Simulation summary

PET-OMat-S (machine-learned potential) gives InP (space group P6̄m2) a VRH shear modulus G of 18.36 GPa, an E_Hill of 50.15 GPa and an energy relative to wurtzite of 387.5 meV/atom. Measurements on InP (F-43m) find a Young's modulus of 86 GPa. Measurements on InP (zincblende, F-43m) find a shear modulus of 36.5 GPa (isotropic polycrystal average). SevenNet-0 (machine-learned potential) gives VWO₄ (space group Cmmm) (remark: doubtful: it relaxed to a cell whose proportions differ from the given one's by over 8%) a VRH shear modulus G of 49.61 GPa, an E_Hill of 136.5 GPa, a Poisson's ratio (Hill) of 0.376, a longitudinal wave velocity of the polycrystalline aggregate of 5.887 km s⁻¹, a S-wave velocity of the polycrystalline material of 2.624 km s⁻¹ and a Debye temperature from elastic constants of 390.8 K. rigid-ion Morse (force field) gives SnTiCa₂O₆ (space group P4/mmm) a VRH shear modulus G of 99.33 GPa, an E_Hill of 248.6 GPa, an elastic constant C11 of 301.8 GPa, an elastic constant C12 of 96.34 GPa, an elastic constant C13 of 98.91 GPa and an elastic constant C33 of 308.7 GPa. PET-OMat-S (machine-learned potential) gives NbTaN₂ (space group P3̄m1) a VRH shear modulus G of 184.7 GPa, an E_Hill of 463.1 GPa, an elastic constant C11 of 502.9 GPa, an elastic constant C12 of 211.8 GPa, an elastic constant C13 of 177.3 GPa and an elastic constant C33 of 705.0 GPa. DFT-r2SCAN gives Ga₂AlP₃ (space group Imm2) (at p = 8 GPa) a VRH shear modulus G of 57.05 GPa, an E_Hill of 148.0 GPa, a Poisson's ratio (Hill) of 0.297, a longitudinal wave velocity of the polycrystalline aggregate of 7.202 km s⁻¹ and a S-wave velocity of the polycrystalline material of 3.870 km s⁻¹. PET-OMAD-S (machine-learned potential) gives CaZrNP (space group R3m) a VRH shear modulus G of 67.34 GPa, an E_Hill of 169.4 GPa, an elastic constant C11 of 188.3 GPa, an elastic constant C12 of 78.89 GPa, an elastic constant C13 of 76.29 GPa and an elastic constant C33 of 212.8 GPa. DFT-PBEsol gives CuMgCaS₃ (space group P6̄2m) a VRH shear modulus G of 13.85 GPa, an E_Hill of 38.71 GPa and a Γ-point frequency of the computational cell's topmost phonon branch of 331.3 cm⁻¹. PET-OMAD-S (machine-learned potential) predicts that Ga₂YN₃ (space group P3̄m1) has a VRH shear modulus G of 76.85 GPa, an E_Hill of 202.3 GPa, an elastic constant C11 of 327.0 GPa, an elastic constant C12 of 139.8 GPa, an elastic constant C13 of 88.77 GPa and an elastic constant C33 of 360.6 GPa. rigid-ion Morse (force field) predicts that Zn₄MgO₅ (space group R3m) has a VRH shear modulus G of 36.22 GPa, an E_Hill of 100.3 GPa, an elastic constant C11 of 216.4 GPa, an elastic constant C12 of 118.1 GPa, an elastic constant C13 of 100.4 GPa and an elastic constant C33 of 233.7 GPa. DFT-PBEsol predicts that B₂AlP₃ (space group Imm2) has a VRH shear modulus G of 92.58 GPa, an E_Hill of 224.8 GPa, a Poisson's ratio (Hill) of 0.214, a HV (empirical estimate) of 13.98 GPa and a longitudinal wave velocity of the polycrystalline aggregate of 9.589 km s⁻¹. MACE-MPA-0 (machine-learned potential) gives In2GaAlO4 (space group P-3m1) a VRH shear modulus G of 64.68 GPa, an E_Hill of 166.7 GPa, an elastic constant C11 of 243.3 GPa, an elastic constant C12 of 98.86 GPa, an elastic constant C13 of 35.38 GPa and an elastic constant C33 of 360.0 GPa. DFT-PBE predicts that ZnMgO₂ (space group Pmn2₁) has a VRH shear modulus G of 37.22 GPa and an E_Hill of 100.6 GPa.